Calculated properties

Crystal; Functional; Remark; Energy of dissociation at 0 K [eV]
O⁻ formation from gas-phase TaOCl⁻ by neutral loss of TaCl; ωB97M-V//ωB97X-D3(BJ); "not checked against measurements; a ground state's spin is unsure"; 8.13
the gas-phase dissociation TaCl4Br⁻ → TaCl4⁻ + Br; ωB97M-V//ωB97X-D3(BJ); "not checked against measurements; far from the other functionals; a ground state's spin is unsure"; 3.60
HfCl₄⁻ + H₂O dissociation channel of gas-phase HfCl₄(OH₂)⁻; ωB97M-V//ωB97X-D3(BJ); not checked against measurements; 0.43
H⁻ formation from gas-phase PH₂(SH)⁻ by neutral loss of PH(SH); ωB97M-V//ωB97X-D3(BJ); not checked against measurements; 2.46
Br⁻ formation from gas-phase CHBr₂⁻ by neutral loss of CHBr; ωB97M-V//ωB97X-D3(BJ); "not checked against measurements; a ground state's spin is unsure"; 1.36
gas-phase dissociation RuCpH⁻ → RuH⁻ + Cp; ωB97M-V//ωB97X-D3(BJ); "not checked against measurements; a ground state's spin is unsure; spin-contaminated"; 3.64
TaI₂⁺ → I⁺ + TaI in the gas phase; ωB97M-V//ωB97X-D3(BJ); "not checked against measurements; includes a large, rough spin-orbit shift; a ground state's spin is unsure"; 6.79
gas-phase dissociation SeH(vinyl)⁻ → Se(vinyl) + H⁻; ωB97M-V//ωB97X-D3(BJ); "not checked against measurements; the ion is at best metastable"; 1.50